DFT results

monoclinic vanadium molybdenum boride VMo3B4 (Pm) by DFT-PBEsol => heat of formation -0.6 eV/atom
rhombohedral barium tantalum oxide Ba2Ta15O32 (R-3) by LAK (remark: doubtful: it includes the strain energy of another functional's geometry) => heat of formation -3.1 eV/atom
triclinic gold bismuth sulfide Au5BiS4 (P-1) by r2SCAN+SOC (remark: doubtful: it includes the strain energy of another functional's geometry) => heat of formation -0.1 eV/atom
orthorhombic nickel tin antimonide Ni2SnSb (Pbcm) by DFT (LDA) (remark: doubtful: it includes the strain energy of another functional's geometry) => heat of formation -0.3 eV/atom
monoclinic Cu4ZnHgGe2S2Se6 (Cm) by DFT (r2SCAN) => heat of formation -0.4 eV/atom
Cs2MgCrH6 (P-3m1) by hybrid DFT (HSE06) => heat of formation -0.2 eV/atom
tetragonal cadmium zirconium oxide Cd2ZrO4 (P4322) by DFT-PBEsol => heat of formation -2.1 eV/atom
triclinic Zn4C4PN7 (P1) by PET-OMAD-S (machine-learned potential) => heat of formation 0.0 eV/atom
orthorhombic Sr2Mn4SiGe3 (Amm2) by optB86b-vdW (remark: doubtful: it includes the strain energy of another functional's geometry) => heat of formation -0.2 eV/atom
monoclinic MnRh2Pd6 intermetallic (C2/m) by DFT-PBEsol (remark: not the ground state) => heat of formation 0.0 eV/atom
Mg4ZnGa (P4/mmm) by vdW-DF-C09 (remark: doubtful: it includes the strain energy of another functional's geometry) => heat of formation 0.0 eV/atom
tetragonal Sr2ZnO2I2 (I4/mmm) by DFT-PBEsol (remark: doubtful: it includes the strain energy of another functional's geometry) => heat of formation -2.1 eV/atom
monoclinic Al3GaP2Sb2 (Pm) by DFT-PBEsol => heat of formation -0.2 eV/atom
ScPdAg (Cmcm) by r2SCAN+SOC => heat of formation -0.6 eV/atom
monoclinic CoCu4Al5 intermetallic (C2/m) by MS0 (remark: doubtful: it includes the strain energy of another functional's geometry) => heat of formation -0.3 eV/atom
orthorhombic platinum titanium silicide Pt4TiSi3 (Cmm2) by SOGGA (remark: doubtful: it includes the strain energy of another functional's geometry) => heat of formation -0.7 eV/atom
CuAl8 (I4/mmm) by hybrid DFT (HSE06) (remark: doubtful: it includes the strain energy of another functional's geometry) => heat of formation 0.0 eV/atom
tetragonal vanadium gallium carbide V6Ga2C (I4/mmm) by hybrid DFT (HSE06) (remark: doubtful: it includes the strain energy of another functional's geometry) => heat of formation -0.4 eV/atom
tetragonal Ba2Ca2Ag4Te3SF4 (I4mm) by mBEEF (remark: doubtful: it includes the strain energy of another functional's geometry) => heat of formation -2.1 eV/atom
rhombohedral titanium tantalum niobium carbide Ti2TaNbC3 (R3m) by DFT-PBEsol => heat of formation -0.8 eV/atom
rhombohedral Ir2Co5 intermetallic (R-3m) by DFT (r2SCAN) (remark: doubtful: it includes the strain energy of another functional's geometry) => heat of formation 0.1 eV/atom
monoclinic Cd6SSe2Te3 (Cm) by DFT (r2SCAN) => heat of formation -0.6 eV/atom
rhombohedral hafnium tantalum selenide Hf2TaSe6 (R-3) by r2SCAN+rVV10 (remark: doubtful: it includes the strain energy of another functional's geometry) => heat of formation -1.3 eV/atom
Pu2Zn3Ga (R-3m) by PET-OMat-S (machine-learned potential) => heat of formation -0.3 eV/atom
hexagonal Mg4IrNiIn2 intermetallic (P-6m2) by DFT (LDA) (remark: doubtful: it includes the strain energy of another functional's geometry) => heat of formation -0.3 eV/atom
orthorhombic Sc2Hf3ZrAl6 intermetallic (Imm2) by DFT-PBEsol => heat of formation -0.4 eV/atom
ScSiSe3 (R-3), sheet, 1 layer by MACE-MPA-0+D3(BJ) (machine-learned potential) => heat of formation -1.0 eV/atom
monoclinic platinum nickel sulfide PtNiS4 (P2/m) by r2SCAN+D3(BJ) => heat of formation -0.4 eV/atom
orthorhombic CaAg2SiSe4 (I222) by r2SCAN+D3(BJ) => heat of formation -0.8 eV/atom
tetragonal Rb2TeCl6 (I4/m) by hybrid DFT (HSE06) => heat of formation -1.3 eV/atom [expt.: Rb2TeCl6 (Fm-3m): formation enthalpy = -1237 kJ/mol (single crystal, 298 K)]
orthorhombic CoTeBr (Pmmn) by DFT (r2SCAN) (remark: doubtful: it includes the strain energy of another functional's geometry) => heat of formation -0.3 eV/atom
cubic Fe4Ir4Mn4AlGa3 (P-43m) by DFT (LDA) (remark: doubtful) => heat of formation -0.1 eV/atom